We ran HSE06 hybrid DFT on NaAgS (space group Cmme) and found that its computed band-gap energy is 3.15 eV.
We ran PBEsol+DMFT on Mg5CrNi2O8 (space group P4/mmm) and found that its computed band-gap energy is 0.76 eV.